| Compound | Symmetry | Case | Method | Result |
|---|---|---|---|---|
| HfTa3NbC5 | Imm2 | - | DFT (PBE) | distance from niobium to the furthest atom in its first coordination sphere 2.255 angstrom |
| InNbO4 | Cmmm | -1% biaxial strain in the (001) plane | DFT (PBEsol) | distance from niobium to the furthest atom in its first coordination sphere 2.016 angstrom; out-of-plane strain normal to (001) 0.639 % |
| monoclinic As1 Nb4 P3 | C2 | under biaxial strain of +1.5% in the (001) plane | DFT (PBE) | distance from niobium to the furthest atom in its first coordination sphere 2.625 angstrom; out-of-plane strain normal to (001) -0.613 % |
| TaNbP2 | Cm | at 6 GPa | DFT (PBE) | distance from niobium to the furthest atom in its first coordination sphere 2.521 angstrom; volumetric change -2.838 % |